Compound	Symmetry	Theory	Remark	Result
Na4Np3PuS8	R-3m	r2SCAN	-	ΔEf -1.9 eV atom⁻¹
Cs2NiBrCl6	I4/mmm, No. 139	r2SCAN+U+rVV10	-	average Bader charge of Cs 0.89 e; average Bader charge of Ni 1.14 e; average Bader charge of Br 0.26 e; average Bader charge of Cl -0.53 e
Ca6Mg5Ga	Immm	r2SCAN	metallic, and in good metals electrons carry most of the heat	Pugh's ductility index (B/G) 1.67; longitudinal sound velocity 5.06 km/s; transverse sound velocity 2.92 km/s; average sound velocity 3.24 km/s; Debye temperature θD 311 K; κL,min 0.63 W/(m·K)
Ba2RhZnN	P4/mmm, No. 123	r2SCAN+rVV10	-	ε′(633 nm) -0.95; Im(ε) at 633 nm 10
YPt2GeSi	P4/nmm, No. 129	r2SCAN	-	ΔEf -1.1 eV atom⁻¹
BaSrO2	P4/mmm, No. 123	HSE06	-	calculated band gap 3.6 eV
La8In	C2/m, No. 12	r2SCAN	-	plasma frequency 2.77 eV; Fermi-surface rms average of vF 2.83 ×10⁵ m/s; electrical resistivity times electron MFP 19.3 ×10⁻¹⁶ Ω m²; ωp,min 2.57 eV; max. plasma freq. 2.89 eV; electrical resistivity times electron mean free path (ρ·λ) for transport along the best axis 18.0 ×10⁻¹⁶ Ω m²
Rb4AgPu3O12	Im-3m, No. 229	r2SCAN	-	mean atomic volume 16 Å³/atom